{"formula": "unsupported 8-cation-layer (101) slab cleaved from ferroelectric o-Hf0.5Zr0.5O2 (Pca21)", "case": "peroxide-forming O adatoms at a coverage of 1 per 37 Å² on each side, polar axis along [001], Hf and Zr on alternating planes", "xc": "r2SCAN on r2SCAN+rVV10 geometries", "remark": "not checked against measurements", "energy of the parent bulk crystal relative to the bulk monoclinic (P21/c) phase [meV per cation]": 54.6}